{"formula": "monoclinic Ga₂O₃", "case": "Mg_{Ga}–Mg_{Ga}, charge +1, spin 3/2, on the Ga site with 6 O at a mean 2.00 Å and the Ga site with 6 O at a mean 2.00 Å, about C1 symmetry, nucleus: O with 2 Ga at 1.90 Å and 1 Mg at 2.11 Å, 4.93 Å from the atom with the most spin", "xc": "DD-PBE0 on HSE06 geometries", "¹⁷O A_iso [MHz]": -23.1, "electron–nuclear dipolar coupling constant T for ¹⁷O (A∥ = A_iso + 2T) [MHz]": -34.6, "¹⁷O nuclear quadrupole coupling e²Qq/h [MHz]": -8.73, "spin density integrated over the atom's Voronoi cell [electrons]": 0.657}
{"formula": "amorphous gallium zinc oxide with an atomic Ga:Zn ratio of 5:1", "case": "Ga atom (neighbours O at 1.81, 1.82 and 1.84 Å; H at 1.59 Å; nearest metal Ga at 3.04 Å; 1.59 Å from the defect) at an O vacancy holding two H (charge 0; as two H on metals; the missing O was bonded to 3 Ga; nearest metals Ga at 1.7 Å, Ga at 1.9 Å, Ga at 2.0 Å, Ga at 3.2 Å and Zn at 3.2 Å)", "xc": "HSE06 ΔSCF on r2SCAN geometries", "remark": "not checked against measurements; a learned potential made the glass; includes a lasting rearrangement of the glass", "XPS chemical shift ΔE_b of the Ga 2p level relative to its mean in the defect-free film [eV]": 0.19}
{"formula": "gaseous V(CF3)Cl3", "case": "name: trichloro(trifluoromethyl)vanadium", "xc": "binary-encounter-Bethe (BEB) theory on G0W0 levels//ωB97X-D3(BJ)", "remark": "not checked against measurements", "total cross section for ionization by electron impact at 100 eV [Å²]": 17.7, "total cross section for ionization by electron impact at 200 eV [Å²]": 14.8, "total cross section for ionization by electron impact at 500 eV [Å²]": 9.13, "total cross section for ionization by electron impact at 1000 eV [Å²]": 5.65}
{"formula": "Ag", "sg": "Fm-3m", "case": "Pd on Ag's site at the 1/2⟨110⟩ edge dislocation, Burgers vector 1/2⟨110⟩, line along ⟨112⟩, glide plane (111), one defect per 9.9 Å of line", "xc": "PBEsol", "nearest-neighbor distance of Pd in the bulk [Å]": 2.84, "q_Löwdin(Pd), bulk [e]": -0.19}